Crystal & Functional & Remark & Thermochemical threshold at 0 K [eV] \\
\hline
electron-induced dipolar dissociation of gaseous CrS3 into S⁻ and rearranged CrS2⁺ & PBE0-D3(BJ)//ωB97X-D3(BJ) & not checked against measurements & 7.49 \\